According to r²SCAN, LaNbSi (No. 129) has a B$_0$ of 70 GPa.

According to r²SCAN, ZrAgGaAl (No. 47) has a B$_0$ of 113 GPa.

At the r²SCAN+rVV10 level, Mg$_2$CdSeS$_2$ (No. 36) shows a B$_0$ of 58 GPa.

At the r²SCAN level, CaAg$_3$Pd$_4$O$_{12}$ (No. 204) shows a B$_0$ of 195 GPa.

According to r²SCAN, SrSc$_4$Ni$_5$ (No. 123) has a B$_0$ of 92 GPa.

At the r²SCAN level, BaCr$_5$Se$_8$ (No. 12) shows a B$_0$ of 62 GPa.

At the r²SCAN+U level, Mn$_3$Sn$_3$Te$_2$O$_{16}$ (No. 8) shows a B$_0$ of 113 GPa.

At the r²SCAN level, Ba$_2$TiOF$_6$ (No. 9) shows a B$_0$ of 62 GPa.

According to r²SCAN+U, LiMnO(AsO$_4$) (No. 2) has a B$_0$ of 102 GPa.

At the r²SCAN level, V$_4$SiC$_2$ (No. 63) shows a B$_0$ of 242 GPa.

At the r²SCAN level, ScMg$_2$In$_4$ (No. 65) shows a B$_0$ of 52 GPa.

At the r²SCAN+U level, Sr$_6$Co$_3$ScO$_{12}$ (No. 1) shows a B$_0$ of 131 GPa.

According to r²SCAN, pyrite-type PtSb2 (Pa-3) has a B$_0$ of 118 GPa.

According to r²SCAN, Rh2ZnB2 (#139) has a B$_0$ of 214 GPa.

According to r²SCAN, La2GeSi3 (Imm2) has a B$_0$ of 78 GPa.

According to r²SCAN+rVV10, C$_{20}$H$_{14}$CuN$_{10}$O$_{14}$S$_4$ (No. 2) has a B$_0$ of 14 GPa.

At the r²SCAN+rVV10 level, Cs$_2$RbSb$_2$Cl$_9$ (No. 164) shows a B$_0$ of 16 GPa.

According to r²SCAN, Ca2Ni4AlGe3 (P-4m2) has a B$_0$ of 106 GPa.

According to r²SCAN, Sc$_3$Zr$_2$N$_4$ (No. 166) has a B$_0$ of 170 GPa.

At the r²SCAN level, Mn$_7$SnN$_2$ (No. 123) shows a B$_0$ of 103 GPa.

According to r²SCAN, AgPt$_2$Se$_3$ (No. 164) has a B$_0$ of 63 GPa.

According to r²SCAN, Mg$_2$Ni$_7$ (No. 12) has a B$_0$ of 148 GPa.

At the r²SCAN+U level, YCrGeO$_5$ (No. 55) shows a B$_0$ of 186 GPa.

At the r²SCAN level, Au$_5$In$_2$Sb$_2$ (No. 164) shows a B$_0$ of 87 GPa.

At the r²SCAN+U level, CaVSi$_2$O$_6$ (No. 15) shows a B$_0$ of 117 GPa.

According to r²SCAN, V4C2P (Cmcm) has a B$_0$ of 252 GPa.

At the r²SCAN level, Ca$_7$Pd$_2$Au$_2$ (No. 44) shows a B$_0$ of 40 GPa.

At the r²SCAN level, Ir$_3$InB (No. 166) shows a B$_0$ of 222 GPa.

According to r²SCAN, Nb5W4Mo (P4/mmm) has a B$_0$ of 240 GPa.

According to r²SCAN+rVV10, Sc$_3$SbTe$_3$ (No. 214) has a B$_0$ of 49 GPa.

At the r²SCAN level, ScHf$_2$NbC$_4$ (No. 10) shows a B$_0$ of 241 GPa.

At the r²SCAN level, Ba$_3$Ir$_4$Zn$_2$ (No. 12) shows a B$_0$ of 79 GPa.